{"compound": "orthorhombic TaNbN2", "space_group": "Amm2", "method": "DFT-PBE", "mean density of states in a window of roughly ±0.4 eV centred on EF [states/eV per atom]": 0.188}
{"compound": "PtCo7Ge7Si", "space_group": "Cm", "method": "r²SCAN+rVV10", "mean density of states in a window of roughly ±0.4 eV centred on EF [states/eV per atom]": 0.502}
{"compound": "hexagonal Ta3SnS6", "space_group": "P63/mcm", "method": "PW91", "mean density of states in a window of roughly ±0.4 eV centred on EF [states/eV per atom]": 0.269}
{"compound": "tetragonal Mg3PdCu8", "space_group": "P-4m2", "system": "+2.25% shear strain between [100] and [001]", "method": "revPBE", "mean density of states in a window of roughly ±0.4 eV centred on EF [states/eV per atom]": 0.348}
{"compound": "trigonal HfNbSi2C4", "space_group": "P3m1", "system": "-1.5% uniaxial strain along [0001]", "method": "optB88-vdW", "mean density of states in a window of roughly ±0.4 eV centred on EF [states/eV per atom]": 0.271, "strain energy per atom [meV atom⁻¹]": 2.265, "stress along the uniaxial loading direction (positive for tension) [GPa]": -3.666}
{"compound": "monoclinic TiMo2SnS8", "space_group": "C2/m", "system": "+1.6% biaxial strain in the (001) plane, other dimensions held", "method": "DFT-r2SCAN", "mean density of states in a window of roughly ±0.4 eV centred on EF [states/eV per atom]": 0.489, "strain energy per atom [meV atom⁻¹]": 3.736, "direction-averaged in-plane stress σip (positive for tension) [GPa]": 1.971}
{"compound": "In4Ga4Se6TeS", "space_group": "Amm2", "system": "+2% uniaxial strain along [010]", "method": "DFT-PBE", "mean density of states in a window of roughly ±0.4 eV centred on EF [states/eV per atom]": 0.053, "strain energy per atom [meV atom⁻¹]": 0.831, "stress along the uniaxial loading direction (positive for tension) [GPa]": 0.536}
{"compound": "monoclinic Ge3N2P2", "space_group": "Pm", "method": "AM05", "mean density of states in a window of roughly ±0.4 eV centred on EF [states/eV per atom]": 0.128}
{"compound": "monoclinic Hf2Zr3VN6", "space_group": "C2", "system": "-3% uniaxial strain along [010]", "method": "r²SCAN+SOC", "mean density of states in a window of roughly ±0.4 eV centred on EF [states/eV per atom]": 0.361}
{"compound": "rhombohedral IrNi3Si8", "space_group": "R-3m", "system": "+1.2% biaxial strain in the (0001) plane", "method": "DFT-PBE", "mean density of states in a window of roughly ±0.4 eV centred on EF [states/eV per atom]": 0.271, "strain energy per atom [meV atom⁻¹]": 3.423, "direction-averaged in-plane stress σip (positive for tension) [GPa]": 3.385}
{"compound": "trigonal TiW2MoS8", "space_group": "P3m1", "method": "DFT (LDA)", "mean density of states in a window of roughly ±0.4 eV centred on EF [states/eV per atom]": 0.140}
{"compound": "Mg3Mn4O7", "space_group": "Immm", "system": "-2.4% biaxial strain in the (100) plane", "method": "DFT-PBEsol", "mean density of states in a window of roughly ±0.4 eV centred on EF [states/eV per atom]": 0.299, "spin polarization around the Fermi energy [%]": 9.48, "largest local spin magnetic moment μ_spin [μB]": 4.116, "strain energy per atom [meV atom⁻¹]": 10.95, "direction-averaged in-plane stress σip (positive for tension) [GPa]": -6.923}
{"compound": "TiVSi", "space_group": "R3m", "method": "DFT-r2SCAN", "mean density of states in a window of roughly ±0.4 eV centred on EF [states/eV per atom]": 0.838}
{"compound": "Ag9Au5", "space_group": "P3m1", "method": "vdW-DF-C09", "mean density of states in a window of roughly ±0.4 eV centred on EF [states/eV per atom]": 0.269}
{"compound": "orthorhombic TaNbMo2Al12", "space_group": "Pmmm", "system": "-2.4% uniaxial strain along [100]", "method": "DFT-PBEsol", "mean density of states in a window of roughly ±0.4 eV centred on EF [states/eV per atom]": 0.366, "strain energy per atom [meV atom⁻¹]": 3.709, "stress along the uniaxial loading direction (positive for tension) [GPa]": -3.311}
{"compound": "rhombohedral Zr3TiZn8", "space_group": "R3m", "system": "+2.25% uniaxial strain along [0001], other dimensions held", "method": "DFT-r2SCAN", "mean density of states in a window of roughly ±0.4 eV centred on EF [states/eV per atom]": 0.976, "strain energy per atom [meV atom⁻¹]": 4.378, "stress along the uniaxial loading direction (positive for tension) [GPa]": 4.098}
{"compound": "monoclinic Si7C", "space_group": "C2/m", "system": "+2.25% biaxial strain in the (001) plane, other dimensions held", "method": "DFT-PBEsol", "mean density of states in a window of roughly ±0.4 eV centred on EF [states/eV per atom]": 0.098, "strain energy per atom [meV atom⁻¹]": 13.26, "direction-averaged in-plane stress σip (positive for tension) [GPa]": 5.247}
{"compound": "tetragonal Ru2CoSn", "space_group": "P42/mmc", "method": "optB88-vdW", "mean density of states in a window of roughly ±0.4 eV centred on EF [states/eV per atom]": 1.345, "spin polarization around the Fermi energy [%]": -27.67, "largest local spin magnetic moment μ_spin [μB]": 1.811}
{"compound": "tetragonal Cd3Sn2ZnO6", "space_group": "P4mm", "method": "DFT (LDA)", "mean density of states in a window of roughly ±0.4 eV centred on EF [states/eV per atom]": 0.078}
{"compound": "rhombohedral W3Ru8Al", "space_group": "R3m", "method": "DFT-r2SCAN", "mean density of states in a window of roughly ±0.4 eV centred on EF [states/eV per atom]": 1.131}
{"compound": "hexagonal Nb4Al3C6", "space_group": "P63/mmc", "method": "DFT-r2SCAN", "mean density of states in a window of roughly ±0.4 eV centred on EF [states/eV per atom]": 0.210}
{"compound": "monoclinic ZrTiN2", "space_group": "C2/m", "system": "C2/m order", "method": "DFT (LDA)", "mean density of states in a window of roughly ±0.4 eV centred on EF [states/eV per atom]": 0.364}
{"compound": "tetragonal LuMn4Al8", "space_group": "I4/mmm", "system": "at 4 GPa", "method": "DFT-r2SCAN", "mean density of states in a window of roughly ±0.4 eV centred on EF [states/eV per atom]": 0.527}
{"compound": "orthorhombic Sc3Co2Ge3", "space_group": "Cmcm", "system": "+2% biaxial strain in the (001) plane", "method": "optB86b-vdW", "mean density of states in a window of roughly ±0.4 eV centred on EF [states/eV per atom]": 0.710}
{"compound": "trigonal Ga6N5As", "space_group": "P3m1", "method": "DFT-PBEsol", "mean density of states in a window of roughly ±0.4 eV centred on EF [states/eV per atom]": 0.119}
{"compound": "monoclinic HfZr2TiSi4", "space_group": "Pm", "system": "-3% biaxial strain in the (001) plane", "method": "LAK", "remark": "doubtful: the average over energy may be far from the value at the Fermi level itself, and can even change the other way", "mean density of states in a window of roughly ±0.4 eV centred on EF [states/eV per atom]": 0.284}
{"compound": "trigonal TiTaNbC3", "space_group": "P-3m1", "system": "P-3m1 order with 0% unlike pairs", "method": "DFT-PBE", "mean density of states in a window of roughly ±0.4 eV centred on EF [states/eV per atom]": 0.334, "energy relative to the ordered P3m1 structure [meV atom⁻¹]": 1.380}
{"compound": "hexagonal W6ZnSiSe6", "space_group": "P-6", "system": "+1.5% uniaxial strain along [0001]", "method": "LAK", "mean density of states in a window of roughly ±0.4 eV centred on EF [states/eV per atom]": 0.282}
{"compound": "orthorhombic TiPtNi2Si8", "space_group": "Cmmm", "method": "DFT-PBE", "mean density of states in a window of roughly ±0.4 eV centred on EF [states/eV per atom]": 0.415}
{"compound": "monoclinic NbW3S7Se", "space_group": "Pm", "system": "+0.75% uniaxial strain along [010]", "method": "vdW-DF2", "remark": "doubtful", "mean density of states in a window of roughly ±0.4 eV centred on EF [states/eV per atom]": 0.235}
{"compound": "monoclinic HfTiSi4", "space_group": "P2/c", "method": "DFT-r2SCAN", "mean density of states in a window of roughly ±0.4 eV centred on EF [states/eV per atom]": 0.312}
{"compound": "hexagonal HfWN2", "space_group": "P-6", "method": "WC", "mean density of states in a window of roughly ±0.4 eV centred on EF [states/eV per atom]": 0.158}